DFT results

Crystal; Symmetry; Theory; Remark; Magnetic moment [μB/atom]
Mn2 O6 Ru1; P4₂/mnm, #136; DFT (r2SCAN); -; 0.4
Ag3 O4 Pd1 Y1; P4/nmm, #129; DFT (r2SCAN); -; 0.0
Cd1 Fe3 Ir1; P1̄, #2; DFT (r2SCAN); the magnetic order is undecided; 1.9
Rb3TlAt4; R-3m; r2SCAN+rVV10; -; 0.0
B2 Fe2 Th1; Fddd, #70; DFT (r2SCAN); the magnetic order is undecided; 0.0
La1 O6 Ti1 V1; P1̄, #2; DFT (r2SCAN); -; 0.0
Co4 Ge1 Si1; Pbam, #55; DFT (PBEsol); -; 0.3
Co1 S6 Sc2 Sr1; C2/m, #12; DFT (r2SCAN); the magnetic order is undecided; 0.1
As1 Mg6 Sb3; P3m1, #156; HSE06+D3; -; 0.0
Nb2 O4 Ti1; P1̄, #2; r2SCAN+U; -; 0.0
Mn1 O3 Tc1; R3̄, #148; r2SCAN+U; -; 0.4
Os1 Te4 Tm5; I4/mmm, #139; r2SCAN+rVV10; "4f moments left out; the magnetic order is undecided"; 0.0